Calculated properties

Compound; Symmetry; Case; Method; Remark; Result
CH3C(CH2)OH adsorbed on Ir(100); -; -; r²SCAN+rVV10//rev-vdW-DF2; the same calculation in rev-vdW-DF2 missed its lab check on binding energies; "Gibbs free energy change on adsorption (harmonic) at 200 °C and 10 Pa -0.76 eV; Gibbs free energy change on adsorption (harmonic) at 300 °C and 10 Pa -0.48 eV; Gibbs free energy change on adsorption (harmonic) at 400 °C and 10 Pa -0.20 eV"
Mo atom dissolved interstitially in amorphous ZrSiO4; -; defect charge 0, energetically preferred site of each cell, arithmetic mean over cells; PBEsol on r²SCAN geometries; "not checked against measurements; a learned potential made the glass"; "solution energy relative to bulk Mo 3.70 eV; solution energy relative to an isolated Mo atom -3.42 eV"
CoSn; No. 191; CoSn-type, (0001)[-12-10] shear, other stress components relaxed; r2SCAN meta-GGA; run without spin, though a magnetic state lies lower at the highest stress; "shortest Co–Sn bond length at peak stress among bonds present in the unstrained crystal 2.44 angstrom; maximum Co–Sn bond length at peak stress (bonds as defined in the unstrained crystal) 3.00 angstrom; shortest Sn–Sn bond length at peak stress among bonds present in the unstrained crystal 2.94 angstrom; maximum Sn-Sn distance at maximum stress among pairs that are neighbors at zero strain 3.04 angstrom; shortest Co–Co bond length at peak stress among bonds present in the unstrained crystal 2.57 angstrom; maximum Co-Co distance at maximum stress among pairs that are neighbors at zero strain 2.62 angstrom"
beta-Ga2O3; C2/m; vacancy of O next to a vacancy of O, charge +1, spin 1/2, on the O site with 3 Ga at a mean 1.91 Å and the O site with 3 Ga at a mean 1.87 Å, about C1 symmetry, nucleus: Ga with 2 O at 1.90 to 1.92 Å and 1 Ga at 2.56 Å, with the most spin; DD-PBE0 on HSE06 geometries; this charge is never the stable one; net unpaired spin inside the atomic Voronoi polyhedron 0.303 electrons
GaAl3P4; No. 215; K interstitial (K_{i}), atomically ordered alloy, growth limit most favourable to defect formation, potassium chemical potential of -0.66 eV measured from the element; r²SCAN with HSE06 band edges + a hydrogenic model with r²SCAN's band mass; "a lower state may be missing; not checked against measurements"; defect formation energy ΔHD,q (q = 0, EF = EV) 5.09 eV
(101)-oriented alpha-cristobalite SiO2 with 4.9 Q3 Si-OH surface sites per nm²; -; "band of the bend of CH bonded to two C and Ir (mixed with the rock of CH2 bonded to two C; the 7th highest in wavenumber of 8 such; one mode per cell) at the reacting site after the step O-H* + Ir(EtCp)(cod) → O-Ir(cod)* + EtCpH (cod = 1,5-cyclooctadiene), 1.6 nm² per periodic cell"; DFT (PBEsol); "not checked against measurements; another conformer than in r2SCAN+rVV10; the product may have lower forms"; infrared intensity I⊥ (per cell, field perpendicular to the surface plane) 1.9 km/mol
the reaction AlH(CH3)2* → AlH(CH3)* + CH3* on Al-terminated θ-CuAl2(001) precovered with 6.8 I per nm²; -; 1.46 nm² cell; optB88-vdW//rev-vdW-DF2; "the same calculation in rev-vdW-DF2 missed its lab check on clean surfaces' barriers; the surface itself rearranges; it binds differently on the clean surface"; change in transition-state energy from the clean surface, with both energies relative to the gas 1.15 eV
amorphous ternary oxide containing gallium and zinc in a mole ratio of 1 to 1; -; "Zn atom (bonded to 3 O; to 4 O without the defect; 3.99 Å from the defect) at an O vacancy (charge +2; the missing O was bonded to 2 Ga and 1 Zn; nearest metals Ga at 1.7 Å, Ga at 2.0 Å, Zn at 2.3 Å, Ga at 2.6 Å and Ga at 2.7 Å)"; r2SCAN meta-GGA; "such values missed their lab check; a learned potential made the glass"; "zinc-67 quadrupolar coupling C_Q 47.3 MHz; electric-field-gradient (EFG) asymmetry η 0.02"